We ran RPBE on r2SCAN+rVV10 geometries on Sb adatom on a free-standing 1H-MoS$_{2}$ monolayer containing a single top-layer S vacancy (remark: not checked against measurements) and found that its barrier to pass through the sheet from where it lands (from above) is 7.53 eV and its barrier to pass through the sheet from where it lands (from below) is 5.14 eV.
We ran transition-state theory on r2SCAN+rVV10 on the reaction Ru(PhEt)(Et-chd) → Ru(PhEt)* + Et-chd* (Ru(PhEt)(Et-chd) = (1-ethyl-1,4-cyclohexadiene)(ethylbenzene)ruthenium) at a full inhibitor layer of 3-hexyne (bound by hexyne → C6H9* + ½ H2; 3.2 per nm²), less one molecule per cell, on Ru (0001), bare (1.57 nm² cell, gas at 10 Pa) (remark: not checked against measurements; from a constrained structure, not a true saddle; with estimated vibrations) and found that its Arrhenius activation energy of the reaction from the adsorbed state (250 °C) is 4.47 eV, its log10 of the prefactor of the reaction from the adsorbed state in s⁻¹ (250 °C) is 15.0, its log10 of the rate constant of the reaction from the adsorbed state in s⁻¹ (250 °C) is -28.0 and its log10 of the reaction probability per collision (250 °C) is -41.5.
When wurtzite AlN with Lu on 16.7% of the cation sites (stress-free, one quasi-random Al40Lu8N48 cell) is calculated with HSE06 (remark: not checked against measurements), the lattice constant a is 3.213 Å and the lattice constant c is 5.046 Å.
When tetrakis(dimethylamido)hafnium adsorbed on a full inhibitor layer of pyridine (bound by pyridine → C5H4N* + ½ H2; 4.7 per nm²), less one molecule per cell, on Cu (111), bare (1.48 nm² cell, gas at 10 Pa) is calculated with transition-state theory on r2SCAN+rVV10 (remark: not checked against measurements; with estimated vibrations), the log10 of the equilibrium fractional coverage by the intact molecule, ignoring reactions (250 °C) is -6.6.
When gaseous RhF2Cl (name: chlorodifluororhodium) is calculated with B2GP-PLYP-D3(BJ)//ωB97X-D3(BJ) (remark: the singlet is spin-contaminated, so the true gap is probably about twice this), the electronic energy of the singlet relative to the triplet is 0.38 eV.
We ran transition-state theory on rev-vdW-DF2//r2SCAN+rVV10 on the reaction [C4H9O3P]H* + HfCl4 → [C4H9O3P]HfCl3* + HCl at a full inhibitor layer of butylphosphonic acid (bound by BuPO3H2 + OH* → PC4H10O3* + H2O; 3.4 per nm²) on amorphous SiO$_{2}$ with 4.1 OH/nm² (1.45 nm² cell, gas at 10 Pa) (remark: not checked against measurements; an unconfirmed saddle; one patch of a glass that a learned potential made; the slab has a lower form; with estimated vibrations) and found that its Arrhenius activation energy of the reaction from the adsorbed state (250 °C) is 0.78 eV, its log10 of the rate constant of the reaction from the adsorbed state in s⁻¹ (250 °C) is 5.6 and its log10 of the reaction probability per collision (250 °C) is 0.0.
When anatase TiO2 with 2 Sc for Ti and 2 interstitial H in 8 formula units (lowest arrangement found, stress-free, space group P-1) is calculated with PBEsol (remark: not checked against measurements), the lowest zone-center optical phonon (26-atom cell, no LO-TO splitting) is 69 cm-1 and the highest zone-center optical phonon (26-atom cell, no LO-TO splitting) is 3360 cm-1.
When Cl scission step SiCl$_{3}$OC(CH$_{3}$)(CHC(CH$_{3}$)(O))* → SiCl$_{2}$OC(CH$_{3}$)(CHC(CH$_{3}$)(O))* + Cl* on the Co/Si termination of CoSi(100) is calculated with r2SCAN+rVV10//rev-vdW-DF2 (remark: the same calculation in rev-vdW-DF2 missed its lab check; the slab's lower magnetic state isn't used), the energy of the transition state relative to the gas-phase reactant is -1.68 eV.
When wurtzite ZnO with Li on 8.33% of the cation sites and Al on 8.33% of the cation sites (stress-free, one quasi-random Zn40Li4Al4O48 cell) is calculated with r2SCAN+rVV10, the density is 5.320 g/cm³, the effective polar phonon frequency (perpendicular to c) is 404 cm-1 and the effective polar phonon frequency (along c) is 371 cm-1.
We ran transition-state theory on optB88-vdW//r2SCAN+rVV10 on the reaction Hf(NMe2)4 → Hf(NMe2)3* + NMe2* (Hf(NMe2)4 = tetrakis(dimethylamido)hafnium) at a full inhibitor layer of butanethiol (bound by BuSH → C4H9* + S* + ½ H2; 2.7 per nm²), less one molecule per cell, on W (110), bare (1.48 nm² cell, gas at 10 Pa) (remark: not checked against measurements; with estimated vibrations) and found that its log10 of the rate constant of the reaction from the adsorbed state in s⁻¹ (250 °C) is 5.5.
When the band of the bend of OH bonded to two Ga (mixed with the bend of OH bonded to Ga; the 4th highest in wavenumber of 6 such; 2 modes per cell) on hydroxylated β-Ga2O3(010), with 5.8 terminal OH and 5.8 bridging OH per nm² (1.4 nm² cell) is calculated with PBEsol (remark: such values missed their lab check in r2SCAN+rVV10), the harmonic wavenumber (intensity-weighted mean) is 1163 cm-1.
We ran rev-vdW-DF2 on Co_Te in free-standing monolayer 2H-MoTe$_{2}$ and found that its most stable charge with Fermi level in mid gap is 0.00 e.
We ran r²SCAN on the C$_{Si}$-Au$_{Si}$ complex in silicon (Si) (net spin 1 μB at charge 0 and 2 μB at charge -1) (remark: the spin is unsure; other motions may carry the capture; such barriers missed their lab check, and real ones can be far lower) and found that its Marcus capture barrier (hole capture at charge -1) is 0.44 eV.
We ran harmonic transition-state theory on RPBE//rev-vdW-DF2 on the dissociation of adsorbed SiF$_{2}$N(CH$_{3}$)$_{2}$ into adsorbed SiFN(CH$_{3}$)$_{2}$ and F on the Ni/Si-terminated NiSi(111) surface (remark: no saddle, as the path falls straight to the products) and found that its log10 of the forward rate constant in s⁻¹ (200 °C) is 8.1, its log10 of the forward rate constant in s⁻¹ (300 °C) is 9.1 and its log10 of the forward rate constant in s⁻¹ (400 °C) is 9.8.
When the H$_{i}$-Cd$_{Ga}$ complex in gallium phosphide (GaP) (charge 0, C3v symmetry, local vibrational mode: the 3rd highest of 4, 2-fold degenerate, in a phonon gap) is calculated with r²SCAN (remark: less sure, as it changed much in a smaller cell), the share of the mode's kinetic energy (on the defect's H) is 0.27, the share of the mode's kinetic energy (on a P 1.40 Å from the defect's H) is 0.23, the share of the mode's kinetic energy (on a nearby P) is 0.05, the share of the mode's kinetic energy (on a nearby Ga, the highest in share of 3 such) is 0.04, the share of the mode's kinetic energy (on a nearby Ga, the 2nd highest in share of 3 such) is 0.04 and the share of the mode's kinetic energy (on a nearby Ga, the 3rd highest in share of 3 such) is 0.04.
When the NH$_{2}$ + O → NH + OH reaction with all species adsorbed on Al/Rh-terminated RhAl(110) is calculated with harmonic transition-state theory on rev-vdW-DF2 (remark: this method missed its lab check on barriers), the log10 of the forward rate constant in s⁻¹ (200 °C, per site at unit coverages) is 2.1, the log10 of the forward rate constant in s⁻¹ (300 °C, per site at unit coverages) is 3.9, the log10 of the forward rate constant in s⁻¹ (400 °C, per site at unit coverages) is 5.3 and the log10 of the backward rate constant in s⁻¹ (300 °C, per site at unit coverages) is 4.4.